First-principles data

BaSiH (space group Cmcm) by r²SCAN → magnetization M 0.0 μB per atom